First-principles data

compound & system & functional & remark & segregation energy from substitutional solution in the HfO$_2$ bulk (negative when the solute is bound) [eV] \\
\hline
monoclinic HfO$_2$ (100) twin boundary, N on O site & substituting on the most compressed O site, charge -1, one solute atom per 1.10 nm² & r²SCAN & not checked against measurements; no finite-size charge correction & -0.05 \\